Computed values

When TiSnTaS6 (P3m1) (+1% strain along [11-20], no Poisson relaxation) is calculated with r²SCAN+D3(BJ) (remark: doubtful: the cell may not be fully relaxed), the shortest Ti–neighbor distance in the first coordination shell is 2.431 Å and the d_max from Ti to its first coordination shell is 2.447 Å.